Simulation summary

PBEsol gives hcp Al in P63/mmc a cell parameter a of 2.840 Å and a c-axis lattice parameter of 4.671 Å.
PBE+D3 gives a free-standing 2D crystal of α-Bi$_2$Se$_3$ (1L) an IP of 5.9 eV.
PBE gives trigonal Ta$_2$VC$_3$ in P$\bar{3}$m1 a cell parameter a of 3.114 Å, a c-axis lattice parameter of 7.528 Å, a mass density of 11.79 g/cm3, a nearest-neighbor distance averaged over all atoms of 2.178 Å and a smallest interatomic separation of 2.143 Å.
PBEsol predicts that Bi substituting for Ge in Si2CGe in P-4m2 (12.5% Bi) has a DOS near E$_F$ (about ±0.4 eV) of 0.203 states/eV per atom.
PBEsol gives the (11$\bar{2}$0) rhombohedral TaNbCN surface in R3m (slab thickness = 9.4 Å) a DOS near E$_F$ (about ±0.2 eV) of 0.450 states/eV per atom.
PBE+D3(BJ) predicts that the (0001) ilmenite-type MgSnO$_3$ surface (slab thickness = 18.8 Å) has an E$_{vac}$ − E$_{CBM}$ of 3.2 eV.
WC predicts that the (110) rock-salt PbSe surface in Fm$\bar{3}$m (slab thickness = 6.6 Å) (remark: doubtful: it includes the strain energy of another functional's geometry) has a surface energy γ of 0.6 J m-2.
PBEsol predicts that ZrNiGe2 in Pmn21 has an E$_{form}$ of -0.5 eV/atom.
LDA predicts that orthorhombic BaSrF$_2$Cl$_2$ in Imma has a bulk modulus of 58 GPa.
r2SCAN predicts that rhombohedral TiNbCN in R3m has a DOS near E$_F$ (about ±0.4 eV) of 0.336 states/eV per atom.
PET-MAD-S 1.6 (machine-learned potential) gives cubic PdAl$_2$ in Fm$\bar{3}$m an E$_{form}$ of -0.6 eV/atom.
PBEsol predicts that a neutral indium-site vacancy (V$_\text{In}$) in wurtzite InN (36 atoms per supercell) has a total magnetization of the cell of 2.968 Bohr magnetons and a maximum spin magnetic moment on a single atom of 0.431 Bohr magnetons.
PBEsol predicts that trigonal Ta$_2$Mo$_2$SSe$_7$ in P3m1 has a DOS near E$_F$ (about ±0.4 eV) of 0.360 states/eV per atom.
PET-OMat-S (machine-learned potential) predicts that a neutral germanium-site vacancy (V$_\text{Ge}$) (next to 4 Ge) in monoclinic Ge$_2$Si$_3$ in Cm (30-atom cell, Si-rich growth conditions) has an energy of formation of 2.7 eV.
LDA gives hexagonal In$_2$TeSe in P6$_3$mc (remark: without LO-TO splitting) a highest-frequency Γ mode without LO–TO splitting of 217 1/cm.
PBE predicts that CsCl-type AlNi has a DOS near E$_F$ (about ±0.2 eV) of 0.425 states/eV per atom and a mean magnitude of the group velocity on the Fermi surface of 7.260 10⁵ m/s.
optB88-vdW gives the (0001) β-Si$_3$N$_4$ surface (slab thickness = 5.8 Å) (remark: doubtful: it includes the strain energy of another functional's geometry) a surface energy γ of 3.0 J m-2. In the lab, Si3N4 (phase not stated) shows a mean surface energy of 1.8 J/m² (clean powder).
PBEsol gives a platinum-on-ruthenium substitution (Pt$_\text{Ru}$) in cubic TaWMoRu in F$\bar{4}$3m (site fraction 1/8) a cell parameter a of 6.278 Å, an avg. dopant–NN distance (8 neighbors) of 2.768 Å and a relative change in volume per atom of 0.421 %.
LDA gives the (0001) α-quartz GeO$_2$ surface (slab thickness = 5.6 Å) an E$_{vac}$ − E$_{CBM}$ of 6.2 eV.
WC gives the (112̄0) Cs₂TiPCl surface in P6̄m2 (film 8.5 angstroms in thickness) a net magnetic moment μ of 0.2 Bohr magnetons per atom.
PBEsol gives the (010) orthorhombic FeNi$_3$B$_4$ surface in Amm2 (slab thickness = 5.7 Å) a workfunction of 5.0 eV.
PBEsol gives the (100) surface of IrPtSi2 in Pmn21 (5.3 Å film) a DOS near E$_F$ (about ±0.4 eV) of 0.430 states/eV per atom.
r2SCAN predicts that a neutral cadmium-site vacancy (V$_\text{Cd}$) (site 1 of 2) in monoclinic MgCdZnO$_3$ in Cm (36-atom host supercell, chemical potentials taken from the elemental phases) has an energy of formation of 5.5 eV.
PBE gives tetragonal Rb$_2$FCl in P4/mbm a mean atomic volume of 29 Å³/atom.